At the r²SCAN on HSE06 geometries level, the F–vacancy complex (F_{C}–v_{C}) in 4H-SiC (4H polytype, charge +2, spin 1/2, on the quasi-cubic site of C and the quasi-cubic site of C, about C1 symmetry, nucleus: Si with 2 C at 2.01 to 2.04 Å and 3 Si at 2.35 to 2.65 Å, 2.65 Å from the atom with the most spin) shows an atomic spin population (Voronoi partitioning) of 0.098 electrons.
At the hybrid DFT (HSE06) level, the B–Fe complex (B_{Si}–Fe_{i}) in diamond cubic Si in Fd-3m, no. 227 (charge 0, spin 3/2, about C3v symmetry, nucleus: Fe with 1 B at 2.26 Å and 9 Si at 2.40 to 2.81 Å, part of the defect and with the most spin) shows an atomic spin population (Voronoi partitioning) of 2.723 electrons, an integrated s spin density inside the atomic PAW sphere of 0.015 electrons, an atomic p spin population ρ_p (PAW sphere) of 0.017 electrons and a N_d↑ − N_d↓ in the atom's PAW sphere of 2.663 electrons.
According to r²SCAN on HSE06 geometries, the N–vacancy complex (N_{O}–v_{O}) in sinoite (Si2N2O) (charge +2, spin 1/2, about Cs symmetry, nucleus: Si with 1 O at 1.61 Å and 3 N at 1.70 to 1.75 Å, 4.18 Å from the atom with the most spin, mean of 2 alike) has an atomic spin population (Voronoi partitioning) of 0.003 electrons.
According to r²SCAN on HSE06 geometries, Mg on Hf's site in monoclinic HfO2 in P21/c (charge -1, spin 1/2, about C1 symmetry, nucleus: Hf with 7 O at 2.03 to 2.22 Å, 2.16 Å from the atom with the most spin) (remark: this charge is never the stable one) has an atomic spin population (Voronoi partitioning) of -0.013 electrons.
According to hybrid DFT (HSE06), Si on Ga's site next to a vacancy of Ga in wurtzite GaN in P63mc (charge 0, spin 1, about C1 symmetry, nucleus: Si with 4 N at 1.70 to 1.80 Å, part of the defect, 5.15 Å from the atom with the most spin) (remark: the ground state is unsure) has an atomic spin population (Voronoi partitioning) of 0.000 electrons.
At the PBEsol on HSE06 geometries level, the Ge self-interstitial (Ge_{i}) in Ge-I (at the measured lattice, charge +1, spin 1/2, about Cs symmetry, nucleus: Ge with 4 Ge at 2.41 to 2.55 Å, part of the defect and with the most spin) (remark: this charge is never the stable one) shows an atomic spin population (Voronoi partitioning) of 0.284 electrons.
At the DD-PBE0 on HSE06 geometries level, a missing O atom (v_{O}) in zircon-type HfSiO4 (charge -3, spin 1/2, about Cs symmetry, nucleus: Hf with 7 O at 2.09 to 2.38 Å and 1 Hf at 3.06 Å, 3.06 Å from the atom with the most spin) (remark: the state is in doubt) shows an atomic spin population (Voronoi partitioning) of 0.075 electrons.
At the DD-PBE0 on HSE06 geometries level, a Ti substitutional on Si (Ti_{Si}) in β-Si3N4 in P63/m, no. 176 (charge -2, spin 1, about Cs symmetry, nucleus: Si with 4 N at 1.65 to 1.77 Å, 2.82 Å from the atom with the most spin) shows an atomic spin population (Voronoi partitioning) of 0.023 electrons.
According to hybrid DFT (HSE06), the Al–Al complex (Al_{Si}–Al_{Si}) in alpha-quartz SiO2 (charge -1, spin 1/2, about C1 symmetry, nucleus: Si with 4 O at 1.58 to 1.62 Å, 3.47 Å from the atom with the most spin) has an atomic spin population (Voronoi partitioning) of 0.000 electrons.
According to hybrid DFT (HSE06), a N substitutional on O (N_{O}) in A-La2O3 (charge 0, spin 1/2, on the O site with 6 La at a mean 2.73 Å, about D3d symmetry, nucleus: La with 7 O at 2.36 to 2.74 Å, 4.78 Å from the atom with the most spin, mean of 6 alike) has an atomic spin population (Voronoi partitioning) of 0.000 electrons.
According to r²SCAN on HSE06 geometries, an Al-on-N antisite defect (Al_{N}) in wurtzite AlN (charge 0, spin 1, about C3v symmetry, nucleus: N with 4 Al at 1.87 to 1.92 Å, 3.17 Å from the atom with the most spin, mean of 6 alike) has an atomic spin population (Voronoi partitioning) of 0.064 electrons.
According to hybrid DFT (HSE06), a Cr substitutional on Ga (Cr_{Ga}) in β-Ga2O3 in C2/m, no. 12 (charge 0, spin 3/2, on the Ga site with 6 O at a mean 2.00 Å, about Cs symmetry, nucleus: Cr with 6 O at 1.96 to 2.04 Å, part of the defect and with the most spin) has an atomic spin population (Voronoi partitioning) of 2.858 electrons, an integrated s spin density inside the atomic PAW sphere of 0.023 electrons, an atomic p spin population ρ_p (PAW sphere) of 0.027 electrons and a N_d↑ − N_d↓ in the atom's PAW sphere of 2.830 electrons.